First-principles data

## amorphous In-Ga-Zn oxide (In:Ga:Zn = 1:4:1), O atom (neighbours Ga at 1.83 Å (which has 4 O), Ga at 1.88 Å (5 O), In at 2.14 Å (5 O)), defect-free, quenched sample 2, 1 eV broadening, energy scale calibrated to ZnO's measured peak
r2SCAN with a full core hole results
remark: such values missed their lab check; a learned potential made the glass
O K-edge absorption threshold (taken at a cross-section of 0.25 Mb): 532.28 eV
spectral centroid Ec of the oxygen K-edge absorption in the range 528 to 548 eV: 538.80 eV
O K-edge XAS peak position (1st of 5 peaks): 533.7 eV
photon energy of O K-edge absorption peak 2 of 5: 537.0 eV
oxygen K-edge NEXAFS peak position (3rd peak out of 5): 539.2 eV
O K-edge XANES peak energy (peak 4 of 5): 543.0 eV